First-principles data

GAM predicts that the (001) surface plane of TiAl8 (space group I4/mmm) (thickness t = 7.8 Å) has a work function φ of 4.2 eV.

HSE06 predicts that a neutral Ge interstitial in LaYRh2Ge4 (space group C2/m) (32-atom cell, from the pure elements) (remark: doubtful: it includes the strain energy of another functional's geometry) has a defect formation enthalpy ΔHf of 0.7 eV.

mBEEF predicts that the (110) surface plane of Hf3Pd5 (space group P4/mmm) (thickness t = 4.8 Å) (remark: doubtful: it includes the strain energy of another functional's geometry) has a surface energy per unit area of 1.5 J m-2.

HSE06 gives Si4CSn2Ge (space group Cm) (remark: doubtful: the cell and its end members may not have kept one structure) a ΔE_mix vs. Cm Si4CGe3 and Cm Si4CSn3 of 145.5 meV/atom.

PBEsol gives Sr2Mg2GaSn (space group Pmc21) a volume per atom of 28 Å³ per atom.

HSEsol gives InSb3Se6 (space group P21/m) a theoretical Eg^dir of 0.907 eV.

PBEsol+D3(BJ) predicts that the (001) surface plane of SnGe3 (space group Cmcm) (d_slab = 8.3 Å, hydrogen termination) has an ionization energy of 4.4 eV.

LDA gives the (11-20) surface of Y2ScN3 (space group P-3m1) (5.0 Å film) (remark: doubtful: it includes the strain energy of another functional's geometry) a surface energy per unit area of 2.9 J m-2.

r2SCAN gives Ti6O11Cl (space group Cm) (far pair) a theoretical widest band gap in the vicinity of the Fermi level of 1.940 eV and a theoretical gap between the highest occupied and lowest unoccupied levels of 0.000 eV.

r2SCAN+D4 gives In2NAs (space group P1) a theoretical gap between the highest occupied and lowest unoccupied levels of 0.000 eV.

HSE06 predicts that D88 Zr5Si3 has a D(E) averaged from about 0.4 eV below to about 0.4 eV above EF of 0.348 states/eV per atom.

PET-OMat-S (machine-learned potential) predicts that the neutral Se vacancy (V_Se) in TaMoS3Se (space group P-3m1) (36-atom simulation cell, with respect to the elemental phases) (remark: doubtful: it includes the strain energy of another functional's geometry) has a defect formation enthalpy ΔHf of 2.6 eV.